Simulation summary

Compound & Space group & System & Functional & Electronic permittivity, as AMSET was given it \\
\hline
AgPS & Pnma & - & perturbation theory (r²SCAN) & 9.1 \\
magnesium zinc telluride Mg$_{3}$ZnTe$_{4}$ & P$\bar{4}$3m & temperature: 900, bands: hse06, carriers: holes, doping: 19 & perturbation theory (r²SCAN) & 5.6 \\